We ran harmonic transition-state theory on RPBE//rev-vdW-DF2 on CpRu(CO)2(C2H5)(ads) → CpRu(CO)2(C2H4)(ads) + H(ads) on Ru(10-15) at a CO precoverage of 8.9 nm⁻² (1.69 nm² cell) (remark: any barrier to entering the layer is left out; may be too fast, as any rise to the separated fragments isn't counted) and found that its log10(s_r) at 300 °C, with s_r the reactive sticking coefficient without blocking by the layer is -37.2.
When the reaction Si2H6* → 2 SiH3* on Si-terminated C54-TiSi2(111) precovered with 15.4 F per nm² (1.36 nm² cell) is calculated with harmonic transition-state theory on RPBE//rev-vdW-DF2 (remark: the layer has a lower arrangement that the search missed; the surface itself rearranges; counts from the reactant's rearranged layer; the top may be too high, as its layer is in a higher form than the reactant's; may include a further rebuilding of the surface; only an estimate, as no saddle converged), the log10(s_r) at 300 °C, with s_r the reactive sticking coefficient without blocking by the layer is -32.6.
We ran harmonic transition-state theory on RPBE//rev-vdW-DF2 on the reaction Rh(hfac)(CO)2* → Rh(CO)2* + hfac* on Rh(211) precovered with 5.6 CO per nm² (1.78 nm² cell, hfac: hexafluoroacetylacetonate) (remark: the barrier may be too high, as the path starts above the reactants' lowest state; DFT didn't follow the whole path; may be too fast, as any rise to the separated fragments isn't counted) and found that its log10(s_r) at 300 °C, with s_r the reactive sticking coefficient without blocking by the layer is -28.7.
We ran harmonic transition-state theory on rev-vdW-DF2 on the reaction CH3CH2OH* → CH2CH2OH* + H* on Ir(111) precovered with 2.9 CH2CHCH2 per nm² (1.03 nm² cell) (remark: this method missed its lab check on clean surfaces' barriers; any barrier to entering the layer is left out) and found that its log10(s_r) at 300 °C, with s_r the reactive sticking coefficient without blocking by the layer is -6.6.